* (10-11)-oriented rhombohedral intermetallic V3Mn2Al2 surface (R-3m, rhombohedral), 7.0 Å thick film: r2SCAN (remark: doubtful) γ_surf 2.41 J/m²